We ran r2SCAN+rVV10 on the band of the Si-Cl stretch of Cl bonded to Si (mixed with the skeletal bend at Si bonded to two C, Cl and O; one mode per cell) at the reacting site after the step O-H* + SiMe3Cl → O-SiMe2Cl* + CH4 on amorphous SiO2 with 4.1 OH per nm² (1.5 nm² cell) (remark: one small patch, and a learned potential made the glass; the product may have lower forms; less sure, as it couples to atoms that were held) and found that its share of the named motion in the band is 65 %.